Simulation summary

1. zirconium platinum silicide Zr2PtSi2 in C2/m: HSE06 calculated band gap 0.00 eV
2. cesium rubidium bismuth bromide CsRb2BiBr6 in P21/c: r2SCAN+rVV10 average Bader charge of Cs 0.84 e, average Bader charge of Rb 0.86 e, average Bader charge of Bi 1.55 e, average Bader charge of Br -0.68 e
3. Tb-Pt-In compound TbPt2In in P63/mmc: r2SCAN single-crystal elastic constant C11 198 GPa, single-crystal elastic constant C12 132 GPa, single-crystal elastic constant C13 96.4 GPa, single-crystal elastic constant C33 183 GPa, single-crystal elastic constant C44 46.8 GPa
4. barium scandium bismuth oxide BaSc2Bi2O in P4/mmm: r2SCAN+rVV10 calculated SOC-corrected band gap 0.00 eV
5. sodium cerium yttrium selenide Na4CeY3Se8 in R-3m: r2SCAN+rVV10 electron effective mass m* 0.65 m_e
6. Ba-Sr-La-Rh compound BaSr2LaRh in P4/mmm: r2SCAN imaginary part of the interband dielectric function at 0.5 eV 49, imaginary part of the interband dielectric function at 0.75 eV 33, imaginary part of the interband dielectric function at 1 eV 22, imaginary part of the interband dielectric function at 1.25 eV 17, imaginary part of the interband dielectric function at 1.5 eV 13, imaginary part of the interband dielectric function at 2 eV 12
7. Ca-In-Sn compound Ca4In3Sn in P4/mmm: r2SCAN bare conduction-electron plasma energy Ep 5.67 eV, lowest of the three principal unscreened plasma energies 5.34 eV, lowest-energy plasmon 11.49 eV, negative of the ratio of the real to the imaginary part of the permittivity at 633 nm 1.1, solar energy absorption of an opaque layer 31 %, daylight transmission at 10 nm thickness 41 %
8. Cl7HS in P-1: r2SCAN+rVV10 shifted to the HSE06 gap static refractive index n(0) 2.01, clamped-ion dielectric permittivity ε(∞) 4.03, real refractive index (589 nm) 2.12, birefringence in the long-wavelength limit 0.441, refractive-index anisotropy at 589 nm 0.518, V-number 11
9. Ge2O7ScY in C2: r2SCAN + spin-orbit coupling spin-splitting energy ΔE (VB) 0.00 meV, spin splitting ΔCB 0.00 meV
10. yttrium palladium silicide Y3Pd5Si in Imma: r2SCAN N(EF) 0.43 per eV per atom
11. lithium lead zinc oxide Li2PbZnO4 in P2/m: r2SCAN calculated Eg^dir 1.53 eV, calculated SOC-corrected band gap 1.55 eV
12. Sc-Ti-Ir-Ga compound ScTiIrGa in P4mm: r2SCAN occupation n_3d per Sc atom 1.9, mean energy of the filled scandium 3d states measured from the Fermi level -2.54 eV, occupation n_3d per Ti atom 2.9, mean energy of the filled titanium 3d states measured from the Fermi level -2.72 eV, occupation n_5d per Ir atom 8.0, mean energy of the filled iridium 5d states measured from the Fermi level -3.59 eV
13. calcium cerium nitride CaCeN2 in R-3m: HSE06 calculated Eg^dir 2.47 eV, calculated SOC-corrected band gap 2.38 eV
14. cadmium telluride CdTe in R-3m: HSE06 calculated Eg^dir 1.78 eV, calculated SOC-corrected band gap 1.47 eV, calculated spin-orbit-corrected direct band-gap energy 1.48 eV; vs experiment: CdTe (phase not stated): band gap 1.5 eV (bulk crystal); CdTe (zincblende, F-43m): band gap 1.56 eV (300 K)
15. PS5Y6 in C2/m: r2SCAN orbital-resolved DOS at EF for Y 4d (eV⁻¹ per Y atom) 0.65, orbital-resolved DOS at EF for P 3p (eV⁻¹ per P atom) 0.068, orbital-resolved DOS at EF for S 3p (eV⁻¹ per S atom) 0.068
16. NaPdPSe4 in I4/mcm: r2SCAN+rVV10 Vzz(Na) 0.163 ×10²¹ V/m², quadrupole asymmetry parameter for sodium 0.00, magnitude of CQ(Na) 0.411 MHz, highest pure quadrupole resonance frequency of sodium 0.205 MHz, Vzz(P) -1.13 ×10²¹ V/m², quadrupole asymmetry parameter for phosphorus 0.00